{"formula": "monoclinic As2Se3", "sg": "#14", "case": "Sc substitutional on As (Sc_As), on the 4e site with 3 Se neighbours at a mean 2.42 Å", "xc": "DD-RSH-CAM", "nearest-neighbor Sc-Se distance (charge state +2) [Å]": 2.60, "displacement of Sc from the lattice site in charge state +2 [Å]": 1.19, "nearest-neighbor Sc-Se distance (charge state 0) [Å]": 2.56, "displacement of Sc from the lattice site in charge state 0 [Å]": 0.51, "nearest-neighbor Sc-Se distance (charge state -1) [Å]": 2.63, "displacement of Sc from the lattice site in charge state -1 [Å]": 0.64}